Calculated properties

| Crystal | Space group | System | Functional | Remark | Result |
|---|---|---|---|---|---|
| SnGe₂SSe₂ | P3m1, no. 156 | (112̄0)-oriented surface, 4.0 Å thick film | r2SCAN+rVV10 | doubtful: it includes the strain energy of another functional's geometry | E_surf 0.25 J m-2 |
| In₂Ga₃P₅ | Imm2, no. 44 | (100)-oriented surface, 4.0 Å thick film | PBE | - | electron affinity 3.70 eV |
| Pb4TeS3 | Pm-3m | - | PBEsol | doubtful | modulus of rigidity (Hill average) 30.08 GPa; aggregate Young's modulus Y (VRH) 76.56 GPa; Voigt-Reuss-Hill Poisson ratio ν_VRH 0.273; longitudinal sound velocity vl (polycrystalline) 3.498 km s⁻¹; transverse sound velocity vt of the polycrystalline aggregate 1.955 km s⁻¹; Debye temperature from elastic constants 214.0 K |
| beta-Ge₃N₄ | P6₃/m, no. 176 | (0001)-oriented surface, 7.7 Å thick film | PBEsol | - | valence band maximum below the vacuum level 5.99 eV |
| hexagonal NiSe | P6₃/mmc, no. 194 | (101̄0)-oriented surface, 15.8 Å thick film | BLYP | - | DOS within ~0.2 eV of EF 0.881 states/eV per atom |
| TiSnSi8C10 | R3m | - | PBEsol | - | bulk modulus 203 GPa |
| Fe₃Co₂Ni | P3̄m1, no. 164 | (112̄0)-oriented surface, 4.0 Å thick film | r2SCAN+rVV10 | doubtful: it includes the strain energy of another functional's geometry | E_surf 2.56 J m-2 |
| Sc₂AlN₃ | C2/m, no. 12 | - | PBE | doubtful: it includes the strain energy of another functional's geometry | formation energy from the elements -1.60 eV atom⁻¹ |
| Al₂AsSb | P3m1, no. 156 | neutral point defect Asᵢ, supercell of 48 atoms | HSE06 | - | computed gap between the highest occupied and lowest unoccupied levels 0.000 eV |
| Ni₂In₃ | P3̄m1, no. 164 | (101̄0)-oriented surface, 3.8 Å thick film | PBE | doubtful: it includes the strain energy of another functional's geometry | E_surf 1.15 J m-2 |
| GeSiO₄ | P2₁2₁2, no. 18 | (010)-oriented surface, 7.0 Å thick film | PBEsol | - | valence band maximum below the vacuum level 7.20 eV |
| C15 HfMo₂ | - | - | PBEsol | - | DOS within ~0.4 eV of EF 0.576 states/eV per atom |